compound, symmetry, functional, E_surf [J/m^2]
Pd₃Pb₂Sb (213̄0) surface, P6₃/mmc, PBEsol, 0.91
molybdenum monoboride (101) surface, P2₁/m, r2SCAN, 2.96
YTiNbO₆ (011) surface, P2₁/c, r2SCAN, 1.18
Ag₂CuPTeSe₃ (110) surface, Pmn2₁, r2SCAN, 0.20
Sc₄Ru₂ZnAl (113) surface, P4/mmm, r2SCAN, 1.69
ScW₂C₃ (101̄3) surface, P6₃/mmc, PBEsol, 3.11
Na₄Au₂O (101) surface, I4/mmm, r2SCAN, 0.37
BeB₂CN₄ (100) surface, Pmn2₁, r2SCAN, 1.95